Computed values

r2SCAN+rVV10 run on rhombohedral Ir1 S8 Sn3 in R-3m, No. 166, 193Ir Mössbauer effect finished: iridium isomer shift referenced to metallic iridium = -0.65 mm/s
r2SCAN meta-GGA run on orthorhombic Ga1 La1 Ni2 in Pmma, No. 51 finished: worst-axis resistivity scaling figure of merit ρ_0 × λ = 21.0 ×10⁻¹⁶ Ω m²